When the neutral point defect V_Hf in hafnium mononitride [P63/mmc] (36-site supercell, μ_N at the N-rich limit) is calculated with DFT (PBEsol), the formation energy is 0.17 eV.

We ran MS-B86bl on the neutral point defect Hf_As (site 2 of 2) in Ca3Sc2HfAs6 [C2/m] (36-atom supercell, elemental reference states) (remark: doubtful: it includes the strain energy of another functional's geometry) and found that its formation energy is 2.45 eV.

We ran PBEsol+D3(BJ) on the neutral point defect V_Au in RbK3Au2Sb2 [Pm] (32-atom supercell, elemental reference states) (remark: doubtful: it includes the strain energy of another functional's geometry) and found that its formation energy is 0.99 eV.

When the neutral point defect Pt_Nb in Nb6PtAl [Pm-3] (32-atom supercell, elemental reference states) is calculated with hybrid DFT (HSE06) (remark: doubtful: it includes the strain energy of another functional's geometry), the formation energy is -1.20 eV.